crystal  symmetry  functional  unit-cell parameter a [angstrom]  b [angstrom]  c-axis length [angstrom]  β [degrees]
LuCd4O(BO3)3  Cm, #8  PBE0  7.920  15.744  3.459  99.96